With DFT (PBEsol), we obtain for the (010) surface of In2Al3P4Sb (Cm) (4.1 Å film) an electron affinity χ of 3.7 eV.